DFT results

[HSEsol] Ga4GeSb2Te (I-42m): calculated widest gap near the Fermi level = 0.765 eV, calculated gap between filled and empty levels = 0.765 eV